TiClI3 (space group P63mc), at 6 GPa; MACE-MPA-0+D3(BJ) (machine-learned potential); lowest optical phonon at the zone centre (negative if imaginary): -31.17 cm⁻¹
triclinic TiHfPb2Se6 (space group P-1); r2SCAN50 (remark: doubtful); theoretical band gap: 2.82 eV
tetragonal Al5P2AsBi2 (space group I-4m2); revTPSS; theoretical band gap: 0.34 eV
tetragonal Cd2ZnBeS4 (space group P-42m); SevenNet-0 (machine-learned potential) (remark: doubtful: the cell and its end members may not have kept one structure); energy of mixing from BeCd3S4 and BeZn3S4 in the P-43m structure: 13.55 meV/atom
tetragonal CdCsAs (space group P4/nmm); DFT (PBEsol); energy of formation: -0.43 eV per atom
cubic GaPd2Zr (space group Fm-3m); HSE06 hybrid DFT; density of states within about 0.2 eV of the Fermi level: 0.529 states/eV per atom; mean Fermi velocity: 4.746 10⁵ m/s
CsRbH2I4 (space group I422); LAK; energy of formation: -1.02 eV per atom
RuIn3 (space group P42/mnm), +2.4% uniaxial strain along [110]; DFT (PBEsol) (remark: without LO-TO splitting); top optical phonon: 247 cm⁻¹